First-principles data

* Mg4Ag3 (space group R-3, #148), neutral Mg vacancy (next to 6 Ag and 8 Mg), 28-atom supercell, Ag-rich conditions: HSE (remark: doubtful: it includes the strain energy of another functional's geometry) defect formation energy -0.13 eV
* BaCuBiTe3 (space group P2_1/m, #11): GGA-PBEsol electron band mass 0.21 m_e
* YHBrI (space group P6_3mc, #186), 2D sheet, number of layers: 4: HISS computed band gap 4.24 eV
* ordered AgInTe1.5Se0.5 (space group Pc, #7): HSE formation energy per atom -0.44 eV atom⁻¹
* TlCuF3 (space group I4/mcm, #140): HSE (remark: doubtful: it includes the strain energy of another functional's geometry) formation energy per atom -1.63 eV atom⁻¹
* Li9SiGe2 (space group Immm): DFT-LDA density of states within about 0.4 eV of the Fermi energy 0.316 states/eV per atom, formation energy referenced to the Fm-3m phases of Li3Ge and Li3Si 0.038 meV atom⁻¹
* Ti3AgS6 (space group P-31c, #163), neutral native Ti interstitial, 40-atom simulation cell: GGA-PBEsol density of states within about 0.4 eV of the Fermi energy 0.522 states/eV per atom
* Mg2Sc3Ni3 (space group P6_3/mcm, #193): vdW-DF3-opt1 density of states within about 0.4 eV of the Fermi energy 0.802 states/eV per atom
* LaRu2B2, (010) film, about 9 Å thick, with Y for the outermost La: HSE density of states within about 0.2 eV of the Fermi energy 0.331 states/eV per atom
* Fe8Co2Ni5Pt (space group Fmm2, #42), two dopants in close proximity: MACE-MPA-0 (machine-learned potential) defect–defect interaction energy (negative if attractive) 0.040 eV
* ScRhCuAl (space group F-43m), (110) surface, 8.7 Å film: HSE (remark: doubtful: it includes the strain energy of another functional's geometry) surface energy 1.42 J/m²
* NaSO4(001) (space group P-1, #2), 11.5 Å thick film: r²SCAN conduction band minimum below the vacuum level 3.06 eV
* Sb2SeTe2 (space group P2/m), sheet, 3 layers: rVV10 ionization potential 5.11 eV
* SrNiGe2(11-20) (space group R-3m, #166), 8.0 Å thick film: GGA-PBEsol electron work function 3.60 eV
* Au4Cu (space group I4/mmm, #139), neutral antisite Au on the Cu sublattice, 25-atom simulation cell: r²SCAN average displacement of first-nearest-neighbor atoms away from the defect site 0.053 Å, maximum host-atom displacement 0.102 Å
* ordered Cs0.5Rb0.5YSe2 (space group P-6m2, #187): r²SCAN hole effective mass (harmonic mean over directions) 0.644 m_e